Simulation summary

Q: What does MEAM (force field) give for iron palladium (space group P63/mmc)?
A: The atomic volume is 14 Å3/atom.